DFT results

Compound  Functional  Remark  log10(k_rev/s⁻¹) at 300 °C, per site at unit coverages
surface reaction Al(CH₃)₃(ads) + CoCl₂(ads) → Al(CH₃)₃Cl(ads) + CoCl(ads) on Co(0001)  harmonic transition-state theory on RPBE//rev-vdW-DF2  a bond is so stretched that an adsorbate may be little more than its pieces; only an estimate, as no saddle converged; a reactant or product has no intact minimum  -8.3